[LDA] Y6In2C [Fm-3m], silicon substituting for carbon (SiC), 1 of 4 replaced (remark: doubtful: it includes the strain energy of another functional's geometry): substitution energy = 1.7 eV
[PBEsol] Bi2Ge3O9 [P63/m], Re substituting for Bi, 1 in 4: substitution energy = 4.2 eV